Simulation summary

Ge2Ga2Te5 in No. 8
functional: DFT (PBE)
E_f: -0.10 eV atom⁻¹

Sr2ScNbO6 in No. 38
functional: DFT (PBE)
E_f: -3.08 eV atom⁻¹

W4MnFeB4 in No. 83
functional: DFT (PBE)
E_f: -0.41 eV atom⁻¹

inverse perovskite Sc3AlN
functional: revTPSS
remark: doubtful: it includes the strain energy of another functional's geometry
E_f: -1.10 eV atom⁻¹